Simulation summary

According to one-shot HSE06 on r2SCAN+rVV10 orbitals and geometries, an isolated slab with 6 metal-atom layers built from bulk P42/nmc ZrO2 in the (001) orientation (Miller indices referred to a 3.6 × 3.6 × 5.2 Å cell, under -3% biaxial strain, clean surfaces) (remark: this method missed its lab check; the k-mesh can miss a band edge) has an average bulk-referenced IP of the two surfaces of 8.84 eV.
At the one-shot HSE06 on r2SCAN+rVV10 orbitals and geometries level, a free-standing (112) film of 8 cation layers cut from tetragonal (P42/nmc) Hf0.5Zr0.5O2 (indexed on a 3.6 × 3.6 × 5.2 Å cell, Hf and Zr in alternate planes, with 2 H2O taken up on each face per 37 Å² cell) (remark: not checked against measurements; it may have no barrier to the lower form; sensitive to the arrangement of H; only metastable; the k-mesh can miss a band edge) shows an energy from the valence band maximum to the vacuum level (average of both surfaces) of 7.56 eV, an E_vac − E_CBM averaged over both faces of 1.85 eV and a calculated band gap (counting any surface states) of 5.7 eV.
At the one-shot HSE06 on r2SCAN+rVV10 orbitals and geometries level, a free-standing (011) slab of polar orthorhombic (Pca21) HfO2 with 8 cation layers (polar axis along c, 3 H2O adsorbed on each surface per 37 Å² cell) (remark: this method missed its lab check; sensitive to the arrangement of H; the k-mesh can miss a band edge) shows a bulk-referenced ionization potential of the positively polarized surface of 6.18 eV and a bulk-referenced ionization potential of the negatively polarized surface of 8.69 eV.
According to one-shot HSE06 on r2SCAN+rVV10 orbitals and geometries, a freestanding anatase (I41/amd) TiO2 (001) slab with 6 cation layers (2×2 cell, with 1 × (O replaced by 2 F) on each face per 57 Å² cell) (remark: not checked against measurements; the k-mesh can miss a band edge) has an energy from the valence band maximum to the vacuum level (average of both surfaces) of 8.41 eV.